DFT results

## Cu2InTe3 in Cc, monoclinic
HSE06 results
calculated Eg: 0.00 eV